Simulation summary

| Formula | Space group | Case | Method | Remark | Result |
|---|---|---|---|---|---|
| amorphous SiO2 with 4.1 OH per nm² | - | reaction O-H* + Hf(NMe2)4 → O-Hf(NMe2)3* + HNMe2 (Hf(NMe2)4 = tetrakis(dimethylamido)hafnium) at a full inhibitor layer of bis(dimethylamino)dimethylsilane (bound by SiMe2(NMe2)2 + H* → SiC4H12N* + C2H7N; 2.1 per nm²), less one molecule per cell,, 1.45 nm² cell, gas at 10 Pa | transition-state theory on HSE06-D3(BJ)//r2SCAN+rVV10 | not checked against measurements; from a constrained structure, not a true saddle; one patch of a glass that a learned potential made; the reference layer relaxed to a lower form; the slab has a lower form; with estimated vibrations | log10 of the net rate per site in s⁻¹, ignoring competing reactions (150 °C) 1.6; log10 of the net rate per site in s⁻¹, ignoring competing reactions (250 °C) 0.3; log10 of the net rate per site in s⁻¹, ignoring competing reactions (350 °C) -0.6 |
| missing oxygen atom in amorphous In-Ga-Zn oxide with In, Ga and Zn in the atomic ratio 1:1:4 | - | averaged over samples, E_F at the CBM, relative to ½O2 | DD-PBE0 | a learned potential made the glass; not checked against measurements | lowest formation energy plus long-range migration barrier (charge +2) 4.62 eV |
| dissociative ionization of gaseous P(NH2)2 by electron impact to give P(NH2) + NH2⁺ + 2 e⁻ | - | - | CCSD(T)//ωB97X-D3(BJ) | not checked against measurements; a ground state's spin is unsure | thermochemical threshold energy at 0 K 14.39 eV |
| cyclic surface species cyclo[CH2CH2CH2CHCH] on the mixed aluminum/cobalt-terminated CoAl(110) face | - | - | rev-vdW-DF2 | this method missed its lab check | adsorption energy (negative if bound) -1.38 eV; formation energy (against CH4(g) and H2(g)) 3.42 eV |
| amorphous InGaZnO4 cooled from the melt at 270 K/ps | - | O atom (of a hydroxyl; neighbours In at 2.15 Å (which has 5 O), In at 2.18 Å (6 O), In at 2.43 Å (7 O); H at 0.978 Å; 0.98 Å from the defect) at interstitial H (charge +1; as a hydroxyl; nearest metals In at 2.6 Å, In at 2.7 Å, In at 2.8 Å, Ga at 2.8 Å and Zn at 2.9 Å), smeared by 1 eV, energy axis anchored to the peak position measured for ZnO | r2SCAN with half a core hole | such values missed their lab check; a learned potential made the glass; includes a lasting rearrangement of the glass | onset of the O K-edge absorption (where the cross-section reaches 0.25 Mb) 533.41 eV; centroid of the O K-edge absorption (over 528 to 548 eV) 539.89 eV; peak energy of the O K-edge absorption (1st of 3 peaks) 535.0 eV; peak energy of the O K-edge absorption (2nd of 3 peaks) 538.4 eV; peak energy of the O K-edge absorption (3rd of 3 peaks) 541.4 eV |
| wurtzite AlN | P63mc | Ge on Al's site, charge 0, spin 1/2, about Cs symmetry, nucleus: N with 3 Al at 1.86 to 1.90 Å and 1 Ge at 1.99 Å, 1.99 Å from the atom with the most spin, mean of 2 alike | DD-PBE0 on HSE06 geometries | this charge is never the stable one | isotropic ¹⁴N hyperfine coupling a 80.4 MHz; axial ¹⁴N hyperfine coupling b (A∥ = a + 2b) 6.74 MHz; quadrupole coupling eQVzz/h of ¹⁴N 1.42 MHz; net spin on the atom (in its Voronoi cell) 0.153 electrons |
| Cu(CH3CH(CH3)NC(CH3)NC(CH3)CH3) on the Cu(111) surface | - | - | rev-vdW-DF2 | - | shortest bond from adsorbate Cu to surface Cu 2.42 Å; longest C-C bond length within the adsorbate 1.53 Å; longest C-N bond length within the adsorbate 1.48 Å; Cu-N bond length within the adsorbate 1.94 Å |
| isolated system of one neutral beryllium atom and one neutral silver atom | - | lowest-lying electronic state obtained | scalar-relativistic r2SCAN | - | highest occupied orbital energy (0.9 Å apart) -3.77 eV; highest occupied orbital energy (1 Å apart) -3.84 eV; highest occupied orbital energy (1.1 Å apart) -3.92 eV; highest occupied orbital energy (1.2 Å apart) -3.99 eV; highest occupied orbital energy (1.3 Å apart) -4.06 eV; highest occupied orbital energy (1.4 Å apart) -4.12 eV |
| gas-phase reaction Fe(CO)4(thf) → Fe(CO)3(thf) + CO | - | thf: tetrahydrofuran | PBE0-D3(BJ) | this method missed its lab check; a ground state's spin is unsure | bond dissociation enthalpy at 298 K 105.2 kJ/mol; reaction entropy at 298 K and 1 bar 193 J/(mol K) |
| amorphous Si3N4 with 4.3 NH2 and 4.3 NH per nm² versus amorphous SiO2 with 4.1 OH per nm² | - | initial uptake of Hf(NO3)4 with no inhibitor, precursor at 10 Pa | transition-state theory on optB88-vdW//r2SCAN+rVV10 (no better than guessing on published processes) | r2SCAN+rVV10 missed its lab check on sticking probabilities; first steps on ideal surfaces, not a film's selectivity; one patch of a glass that a learned potential made; the slab has a lower form; this approach missed its lab check on selectivity; uptake on Si3N4 may be too high | log10 of the uptake rate on Si3N4 over that on SiO2 (250 °C) 1.9; log10 of the uptake rate on Si3N4 over that on SiO2 (350 °C) 1.5 |
| the gas-phase reaction Ir(thd)(cod) + H2 → IrH(cod) + Hthd | - | cod: 1,5-cyclooctadiene, thd: 2,2,6,6-tetramethyl-3,5-heptanedionato | transition-state theory on ωB97M(2)//ωB97M-V | not checked against measurements; the saddle lies below the separated products; oxidative addition wasn't searched | log10 of the rate per molecule in s⁻¹ under 100 Pa of the co-reactant (200 °C) -11.5; log10 of the rate per molecule in s⁻¹ under 100 Pa of the co-reactant (300 °C) -7.5; log10 of the rate per molecule in s⁻¹ under 100 Pa of the co-reactant (400 °C) -5.0 |
| splitting of surface-bound PF into adsorbed fluorine and phosphorus atoms on Rh(211) | - | - | RPBE//rev-vdW-DF2 | - | activation barrier from the adsorbed reactant 0.99 eV |
| InP | F-43m | Lomer edge dislocation, Burgers vector 1/2⟨110⟩, line along ⟨110⟩, glide plane (001), core structure: 5/7 ring, dipole array with cores 21 Å apart | DFT (r2SCAN) | not checked against measurements; the crystal between the cell's cores is strongly sheared | shortest In-P bond (at the P core) 2.47 Å; longest In-P bond (at the P core) 2.72 Å; P-P bond length (at the P core) 2.23 Å |
| ferroelectric LN | - | substitutional ruthenium on the lithium site | r2SCAN with HSE06 band edges | the carriers may be the host's own; a charge may not be stable; a further charge may be stable | highest stable charge 7 e |
| single Mg-for-Ta substitution 4.0 Å under the terminating Al plane of Al3Ta(110) | - | - | rev-vdW-DF2 | - | height of Mg above the clean surface's top atoms -3.76 Å; displacement of Mg from the lattice site 0.21 Å; distance from Mg to the nearest Al 2.76 Å; Bader charge of Mg 1.46 e; largest displacement of a host atom 0.28 Å |
| Hf3AlN | Cmcm, no. 63 | r2SCAN-optimized geometry with lattice parameters a < c < b | r2SCAN + Boltzmann transport with a constant relaxation time | this method missed its lab check on Hall coefficients for a constant mean free path; so anisotropic that a polycrystal's value can lie far from the mean | ordinary weak-field Hall coefficient at 295 K (negative if electron-like) (field along a) 15.0 ×10⁻¹⁰ m³/C; ordinary weak-field Hall coefficient at 295 K (negative if electron-like) (field along b) 0.681 ×10⁻¹⁰ m³/C; ordinary weak-field Hall coefficient at 295 K (negative if electron-like) (field along c) -2.47 ×10⁻¹⁰ m³/C; ordinary weak-field Hall coefficient at 295 K (negative if electron-like) (averaged over directions) 4.39 ×10⁻¹⁰ m³/C |